Computed values

Task: estimate the DFT (r2SCAN) result for Ni1 Rh1 Zn1 Zr1 (space group F$\bar{4}$3m).
Answer: L* (CIELAB colour) 74, CIE 1976 a* coordinate -5, CIELAB yellow-blue coordinate b* -3 and chroma in the CIE L*a*b* colour space 6

Task: estimate the r2SCAN+rVV10 result for Ag3 Nb1 S2 Te2 (space group Cmm2).
Answer: CBM effective mass 1.20 mₑ